[LDA] SnS2, 2D sheet, in the unit cell of WS2: N(E) within ~0.2 eV of E_F = 0.550 states/eV per atom